HSE06 ΔSCF on r2SCAN+rVV10 geometries gives a surface O atom (bonded to H and Ti, and to Hf of the adsorbate; donating an H bond to O; 0.1 Å below the adsorbate-free surface's top heavy atom) beside the adsorbed product of the step O-H* + HfCl4 → O-HfCl3* + HCl on hydroxylated anatase TiO2(001) surface (4.7 terminal OH/nm²) (surface coverage 0.78 nm⁻²) (remark: its lab check passed, but had no case like this; the real surface's full reconstruction is left out; the product may have lower forms) a core-level O 1s binding energy (from the vacuum level of the adsorbate-free surface, calibrated to one measured line) of 537.15 eV and a core-level O 1s binding-energy shift (relative to the substrate's own line) of 1.39 eV.

LAK with a full core hole on r2SCAN geometries predicts that an O atom (neighbours Ga at 1.85 Å (which has 4 O), Zn at 1.89 Å (4 O), In at 2.10 Å (5 O)) in a-InGaZnO4 at a low density of 5.53 g/cm³ (undefected host, quenched structure no. 3, broadening width 1 eV, energies corrected to reproduce the experimental peak in ZnO) (remark: such values missed their lab check; a learned potential made the glass) has an onset of the O K-edge absorption (where the cross-section reaches 0.25 Mb) of 532.01 eV, a centroid of the O K-edge absorption (over 528 to 548 eV) of 538.53 eV and a peak energy of the O K-edge absorption (the only peak) of 534.3 eV.

ωB97M-V/SMD//B3LYP-D4 predicts that the second transition state in the aqueous cleavage of the Ge-H bond of Ge(SiH3)2F-H (a cluster model of SiGe) by HF (3 further explicit waters, etchant at 1 mol/L, associative path; at this point: Ge-H breaks and H transfer) has a Ge-H Wiberg bond order (bond to the leaving group) of 0.37, an intrinsic atomic orbital charge on the central Ge of 0.81 e and an intrinsic atomic orbital charge on the leaving H of -0.28 e.

r2SCAN on r2SCAN+rVV10 geometries gives an O atom (in a molecule with no bond to the surface; bonded to Ru; one of 4 alike) of intact adsorbed RuO4 on amorphous Al2O3 with a surface OH density of 7.2 nm⁻² (surface coverage 0.90 nm⁻²) (remark: one small patch, and a learned potential made the glass; the surface is metastable, as it has a lower form; less sure, as electrons probably drifted into a level that the hole pulls down; a charge-transfer final state, so the main line may lie higher) a Bader charge of O (with the core hole, counting its charge) of -0.42 e and an adsorbate's gain of Bader electrons with the core hole (which overstates the charge transfer) of 0.52.

r²SCAN gives a nearest-neighbor O_i–Al_Ga pair in β-gallium sesquioxide [No. 12] (lowest formation energy configuration for each q) (remark: not checked against measurements) a relaxation volume (charge 0) of 5.0 Å³, a slope of the formation energy with tensile biaxial strain in the (001) plane (charge 0) of -92 meV/% and a slope of the formation energy with tensile strain under uniaxial stress along [100] (charge 0) of 15 meV/%.

RPBE//rev-vdW-DF2 predicts that CH2OH* dissociation into CH2* and OH* on Ir(211) has an activation barrier from the adsorbed reactant of 0.45 eV.

r2SCAN-D4//ωB97X-D3(BJ) gives the gas-phase dissociation OsMe2 → OsMe + CH3 (remark: not checked against measurements) a bond dissociation energy at 0 K of 2.71 eV.

dielectric-dependent range-separated hybrid r2SCAN predicts that Mn on Zr's site in free-standing monolayer 1T-ZrSe2 (remark: such values missed their lab check) has a transition level above valence band (0/-1) of 0.84 eV, a transition level below conduction band (0/-1) of 0.99 eV, a transition level relative to the vacuum level (0/-1) of -5.66 eV, a transition level above valence band (-1/-2) of 1.31 eV, a transition level below conduction band (-1/-2) of 0.51 eV and a transition level relative to the vacuum level (-1/-2) of -5.19 eV.

r2SCAN + T-matrix and Boltzmann transport predicts that the S_O defect in wurtzite beryllium monoxide (neutral charge state, defect density 1×10²⁰ cm⁻³) (remark: this method missed its lab check) has a mean phonon-defect scattering rate from the mass change alone (3 THz) of 0.17 ns⁻¹, a mean phonon-defect scattering rate from the mass change alone (4 THz) of 0.60 ns⁻¹, a mean phonon-defect scattering rate from the mass change alone (6 THz) of 4.4 ns⁻¹, a mean phonon-defect scattering rate from the mass change alone (8 THz) of 25 ns⁻¹, a mean phonon-defect scattering rate from the mass change alone (12 THz) of 42 ns⁻¹ and a mean phonon-defect scattering rate from the mass change alone (16 THz) of 47 ns⁻¹.

r2SCAN-D4//ωB97X-D3(BJ) predicts that gaseous (CH2SiH2)2 (name: 1,3-disilacyclobutane) has an adiabatic ionization energy of 8.91 eV.

r2SCAN-D4//ωB97X-D3(BJ) gives the gas-phase dissociative ionization e⁻ + Zn(OH)(iPr-amd) → Zn(iPr-amd)⁺ + OH + 2 e⁻ (iPr-amd: N,N'-diisopropylacetamidinato) (remark: not checked against measurements) a thermochemical threshold energy at 0 K of 10.60 eV.

PBEsol gives Ru(0001) with Au on 1/4 of the lattice sites of the first layer (remark: the added element's arrangement is assumed) a work function of 5.24 eV.